glassy Bi₀.₆₄Ba₀.₃₆O₁.₃₂ was studied in r²SCAN+rVV10 (remark: a learned potential made the glass), where its constant-volume specific heat (harmonic approximation, 500 K) equals 0.267 J g⁻¹ K⁻¹ and its constant-volume specific heat (harmonic approximation, 600 K) equals 0.272 J g⁻¹ K⁻¹.